Formula & Space group & Case & Functional & Result \\
\hline
Hf6N2O & P-31m & at 2.5 GPa & DFT-HSE06 & mean density of states in a window of roughly ±0.2 eV centred on E$_F$ 0.499 states/eV per atom \\
Ru2RhAl & P2/m & - & DFT-HSE06 & mean density of states in a window of roughly ±0.2 eV centred on E$_F$ 0.772 states/eV per atom; average band velocity magnitude at E$_F$ 4.203 10⁵ m/s \\